First-principles data

TaRhCo₂ in P4/mmm by TPSS → DOS near EF (about ±0.4 eV) 0.899 states/eV per atom
Mo, point defect Zr_Mo, 1 in 32 by r²SCAN → DOS near EF (about ±0.4 eV) 0.592 states/eV per atom
TaMoRuCo₄Rh in Amm2 by SOGGA → DOS near EF (about ±0.4 eV) 0.907 states/eV per atom, ΔH_mix relative to TaMoRuCo₅ (Amm2) and TaMoRuRh₅ (Amm2) 0.232 meV per atom
Sc₄Pt₂AgCu in R3̄m, point defect Ag_Cu (q = 0), 32-atom cell by r²SCAN → DOS near EF (about ±0.4 eV) 0.634 states/eV per atom
HfTiNi₄ in F4̄3m by HSE → DOS near EF (about ±0.4 eV) 0.614 states/eV per atom
TiMoN in P4/nmm, point defect Vac_Ti (q = 0), 24-atom cell by vdW-DF-C09 → DOS near EF (about ±0.4 eV) 0.531 states/eV per atom
NbCrP in P31m, Cl substituting for P (next to 6 Cr and 3 Nb), 1 in 9 by LDA → DOS near EF (about ±0.4 eV) 0.861 states/eV per atom, total spin magnetic moment of the cell 0.003 μB, maximum site-projected spin moment 0.001 μB
Ti2Mo2Ru in I4/mmm by HSE → DOS near EF (about ±0.4 eV) 0.429 states/eV per atom
Mn₂Au₃ in Fmmm by GGA-PBEsol → DOS near EF (about ±0.4 eV) 0.496 states/eV per atom, maximum site-projected spin moment 3.872 μB
Hf₂Zr₂V₃Fe₃W₂ in R3m by GGA-PBEsol → DOS near EF (about ±0.4 eV) 1.175 states/eV per atom, spin polarization near the Fermi level -6.76 %, maximum site-projected spin moment 0.946 μB, ΔH_mix relative to Zr₄V₃Fe₃W₂ (R3̄m) and Hf₄V₃Fe₃W₂ (R3̄m) 0.406 meV per atom
Hf₃S₂SeTe₃ in Cm, point defect Sc_Hf (next to 2 S, 1 Se and 3 Te), 1 in 9 by rVV10 → DOS near EF (about ±0.4 eV) 0.186 states/eV per atom
Y₆RuIn₂ in P31m, point defect Gd_Y (14-fold site), 1 in 18 by GGA-PBEsol → DOS near EF (about ±0.4 eV) 1.215 states/eV per atom, spin polarization near the Fermi level 0.40 %, total spin magnetic moment of the cell 7.829 μB, maximum site-projected spin moment 7.070 μB
WPd₁₂ in Im3̄, point defect Au_Pd, 1 in 24 by SOGGA → DOS near EF (about ±0.4 eV) 1.092 states/eV per atom
Ca₂AgGa₆Sn in P4̄m2, point defect Sn_Ca (q = 0), 30-atom cell by HSE → DOS near EF (about ±0.4 eV) 0.223 states/eV per atom
Mg₃In in P6₃/mmc, point defect Sn_In, 1 in 12 by vdW-DF2 → DOS near EF (about ±0.4 eV) 0.431 states/eV per atom
Hf₄TaSe₁₀ in P3̄m1, point defect Fᵢ (q = 0), 45-atom cell by rVV10 → DOS near EF (about ±0.4 eV) 0.256 states/eV per atom